1. 3C-silicon carbide (F4̄3m), magnesium-for-silicon substitution (MgSi), 3C polytype, charge -1, spin 1/2, about C3v symmetry, nucleus: C with 3 Si at 1.82 to 1.83 Å and 1 Mg at 2.06 Å, 3.44 Å from the atom with the most spin, mean of 3 alike: r2SCAN on HSE06 geometries (remark: in a test radical the isotropic part was over 25% off the all-electron value) isotropic ¹³C hyperfine coupling a 6.30 MHz, axial ¹³C hyperfine coupling b (A∥ = a + 2b) 4.51 MHz
2. C (Fd-3m), Ge on C's site next to a vacancy of C, charge +1, spin 1/2, about C2h symmetry, nucleus: C with 4 C at 1.53 to 1.54 Å, 4.46 Å from the atom with the most spin, mean of 4 alike: PBEsol on HSE06 geometries isotropic ¹³C hyperfine coupling a 2.51 MHz, axial ¹³C hyperfine coupling b (A∥ = a + 2b) 0.76 MHz, net spin on the atom (in its Voronoi cell) 0.005 electrons